DFT results

formula; space group; case; theory; remark; result
beta-Ga2O3; C2/m, monoclinic; N atom occupying an O lattice site neighboring a F atom occupying an O lattice site, lowest formation energy configuration for each q; DFT (r2SCAN); "the pair may not be bound; not checked against measurements"; "lowest eigenvalue of the elastic dipole tensor in charge state +2, with the Fermi level at the VBM (positive for lattice expansion) -4.4 eV; intermediate principal value of the elastic dipole tensor (positive = expansive) for charge state +2, Fermi level at the VBM 8.5 eV; most positive principal value of the elastic dipole tensor for charge state +2, Fermi level pinned at the VBM (positive for an expansive defect) 10.2 eV"
binding of the NO3⁻ anion to [Ga(NO3)(H2O)5]²⁺ yielding [Ga(NO3)2(H2O)4]⁺ + H2O in water; -; ligand, in any protonation state: nitrate; DLPNO-CCSD(T)/CBS//B3LYP-D4 plus ωB97M-V/SMD solvation with no outer waters; "the same calculation in ωB97M-V/SMD missed its lab check; the method's mean absolute error on like measurements is 9.5 log units"; log10 of the complex formation constant at 25 °C 2.6
beta′-MgAg; -; -; r2SCAN + Boltzmann transport; this method missed its lab check; "λ_mfp at 295 K, from ρλ/ρe-ph 25.2 nm; λe (current-weighted, T = 295 K) 26.5 nm"
amorphous Si3N4, surface groups: 4.3 NH2/nm² + 4.3 NH/nm²; -; "reaction N-H* + HfCp(NMe2)3 → N-Hf(C5H5)(NMe2)2* + HNMe2 (HfCp(NMe2)3 = (cyclopentadienyl)tris(dimethylamido)hafnium) at a full inhibitor layer of butylamine (bound by BuNH2 → C4H11N*; 1.7 per nm²), simulation cell cross-section 1.16 nm²"; r2SCAN+rVV10; "not checked against measurements; an unconfirmed saddle; its edge-sharing tetrahedra may be unusually reactive; one patch of a glass that a learned potential made; the slab has a lower form"; "apparent activation energy relative to the separated reactants 0.05 eV; activation energy from the adsorbed state 1.12 eV; shift of the transition-state energy by the inhibitor, inhibited less uninhibited surface, each at its best site 0.53 eV"
gas-phase EI fragmentation BrCN + e⁻ → [CBr]⁺ + N + 2e⁻; -; parent molecule: cyanogen bromide; r2SCAN-D4//ωB97X-D3(BJ); -; reaction threshold energy from thermochemistry at 0 K 16.75 eV
two-atom system of uncharged Si and Zn in free space; -; lowest electronic state found, positive when Zn carries the partial positive charge; scalar-relativistic r2SCAN; -; "dipole moment with the atoms 1.1 Å apart 0.03 D; dipole moment with the atoms 1.2 Å apart 0.30 D; dipole moment with the atoms 1.3 Å apart 0.58 D; dipole moment with the atoms 1.4 Å apart 0.85 D; dipole moment with the atoms 1.5 Å apart 1.11 D; dipole moment with the atoms 1.6 Å apart 1.34 D"
quartz (SiO2); P3_221, trigonal; Si vacancy neighboring a F atom occupying an O lattice site, charge -2, C1 symmetry, local vibrational mode: the only one, mainly a stretch of Si-F, in a phonon gap; RPBE at r2SCAN's lattice; its lab check passed, but had no case like this; harmonic frequency 939 cm-1
RuAl(110) (clean surface); -; "surface Ru atom (bonded to 6 Al and 4 Ru, and to N of the adsorbate; 0.2 Å above the adsorbate-free surface's top heavy atom) beside intact adsorbed NMe3, surface coverage 1.00 nm⁻²"; r2SCAN+rVV10; -; "minimum Ru–Al bond length 2.58 Å; maximum Ru–Al bond length 2.70 Å; min. Ru-Ru bond distance 3.00 Å; d_max(Ru–Ru) 3.11 Å; ruthenium–nitrogen bond distance to the adsorbate 2.34 Å"
fcc Ir; Fm-3m, cubic; vacancy-mediated Sn diffusion on the Ir sublattice, path: the lowest for long-range travel; RPBE; -; Em 2.76 eV
amorphous 1:1:2 indium-gallium-zinc oxide; -; "Zn atom (bonded to 4 O; to 5 O without the defect; 3.80 Å from the defect) at an O vacancy holding one H (charge +1; as H on metal; the missing O was bonded to 1 In, 1 Ga and 2 Zn; nearest metals Zn at 1.9 Å, Ga at 1.9 Å, In at 2.2 Å, Zn at 2.4 Å and In at 3.4 Å)"; DFT (r2SCAN); "such values missed their lab check; a learned potential made the glass"; "QCC C_Q for Zn-67 -15.9 MHz; quadrupole asymmetry parameter η 0.86"
amorphous 5:1:6 indium-gallium-zinc oxide; -; "O atom (bonded to 2 In, 1 Ga and 1 Zn; 2.59 Å from the defect) at an O vacancy (charge 0; the missing O was bonded to 1 In, 1 Ga and 2 Zn; nearest metals Ga at 1.7 Å, In at 1.8 Å, Zn at 1.9 Å, Zn at 2.8 Å and Zn at 2.9 Å)"; LAK on r2SCAN geometries; "such values missed their lab check; a learned potential made the glass"; electric quadrupole coupling constant C_Q of the O-17 nucleus -1.76 MHz
freestanding (010)-oriented ZrO2 thin film 6 cation layers thick, cut from the ferroelectric orthorhombic Pca2_1 phase; -; c as polar axis, peroxo groups on both surfaces from 2 additional O per 27 Å² on each; r2SCAN+rVV10; not checked against measurements; "σ_surf along the 5.08 Å cell vector (tension-positive convention) -1.78 N/m; surface stress σs perpendicular to the 5.08 Å cell vector (negative if compressive) -0.02 N/m; magnitude of the surface stress fxy (x along the 5.08 Å cell edge) 1.19 N/m"
perovskite-structured SrSnO3; -; (110) film, biaxial ε∥ = +2%, SG Pnma, pc axes a ≤ b; DFT-PBEsol; the same calculation in PBEsol on the r2SCAN+rVV10 structure missed its lab check; "electronic dielectric constant along a 4.60; ε∞ along b 4.60; ε∞ along c 4.62"
hexagonal La2O3; -; native O interstitial neighboring H at an interstitial site, charge 0, spin 1/2, about Cs symmetry, nucleus: La with 7 O at 2.30 to 3.00 Å and 1 H at 2.70 Å, 2.54 Å from the atom with the most spin, mean of 2 alike; hybrid DFT (HSE06); "this charge is never the stable one; the isotropic part lacks core polarization"; "lanthanum-139 principal hyperfine constant closest to zero -23.3 MHz; principal ¹³⁹La hyperfine coupling of second-largest magnitude -24.5 MHz; eigenvalue of the ¹³⁹La hyperfine interaction tensor with the largest absolute value -26.5 MHz"
Co(CH2CHCH) adsorbed on the Co(0001) surface; -; -; optB88-vdW//rev-vdW-DF2; the same calculation in rev-vdW-DF2 missed its lab check; ΔEf (vs. Co(s), CH4(g), H2(g)) 3.62 eV
the reaction TaBr5* + H* → TaBr4* + HBr* on Si-terminated TaSi2(10-12); -; -; r2SCAN+rVV10//rev-vdW-DF2; this method puts whole depositions too far uphill; ΔrE for separately adsorbed species 0.82 eV
orthorhombic ordered Hf0.5Zr0.5O2; Cmmm, orthorhombic; Gd atom occupying a Hf lattice site, at the chemical-potential limit giving the lowest formation energy, Δμ(Gd) = -7.92 eV, Δμ(Hf) = -9.21 eV (elemental references); r2SCAN with HSE06 band edges; "the host itself is unstable; the chemical potentials are unsure; the guest's 4f shell is frozen; not checked against measurements"; "defect formation energy ΔHD,q (q = +1, EF = EV) 2.36 eV; defect formation energy ΔHD,q (q = -1, EF = EV) 2.72 eV; formation energy ΔEf with the Fermi level at the center of the bandgap 0.07 eV"
hydroxylated wurtzite ZnO(0001), OH_br density = 5.6 nm⁻² (br = bridging); -; reaction O-H* + GaCl3 → O-GaCl2* + HCl (first ligand exchange), periodic surface cell, 1.08 nm²; r2SCAN+rVV10; "not checked against measurements; the polar slab has an unscreened field"; "adsorption energy before reaction, E(adsorbed) − E(separated) -3.12 eV; net reaction energy including product desorption, from separated reactants to separated products -1.43 eV; energy change from separated reactants to products still adsorbed on the surface -1.98 eV; energy required to desorb the gaseous product 0.55 eV"
MoBr2* → MoBr* + Br* on the Mo/N-terminated β-Mo2N(001) surface; -; -; optB88-vdW//rev-vdW-DF2; the same calculation in rev-vdW-DF2 missed its lab check; transition-state energy relative to the adsorbed reactant 0.43 eV
TiN(111) surface with 1 ML of NH at the lattice positions of the next N layer; -; HfCl4 adsorbed, lateral cell area 0.93 nm², under 10 Pa of gas; transition-state theory on r2SCAN+rVV10; not checked against measurements; log10 of the equilibrium fractional coverage of the molecular (non-dissociated) precursor state at 250 °C, ignoring its reactions -0.1
Lu-doped wurtzite AlN with Lu on 8.33% of cation sites; -; film orientation (0001), -1% biaxial strain, Al44Lu4N48 simulation cell, one quasi-random structure; DFT-PBEsol; not checked against measurements; "a-axis lattice parameter 3.133 Å; c-axis lattice parameter 5.053 Å"
the reaction COOH* → CO* + OH* on N-terminated ε-TaN(10-11); -; -; r2SCAN+rVV10//rev-vdW-DF2; not checked against measurements; ΔrE for separately adsorbed species -1.00 eV
cubic ZnS; -; Cu atom occupying a Zn lattice site, lowest formation energy configuration for each q; hybrid DFT (HSE06); not checked against measurements; "relaxation volume at charge -1, Fermi level at the top of the valence band -4.0 Å³; relaxation volume ΔV_rel of the -1 charge state, Fermi energy at the conduction band edge -14.1 Å³; strain derivative of the defect formation energy, dE_f/dε, for biaxial tension in the (001) plane, q = -1, EF at the VBM 16 meV/%; ∂E_form/∂ε for [110] uniaxial loading with free lateral relaxation, tensile strain positive, charge -1, Fermi energy at the VBM 8 meV/%"
adsorbed WF6 on fluorinated bixbyite-phase Y2O3(111) with a bridging F density of 3.1 nm⁻²; -; adsorbed without dissociation, 0.52/nm²; r2SCAN+rVV10; not checked against measurements; ΔE_ads (negative means binding) -2.86 eV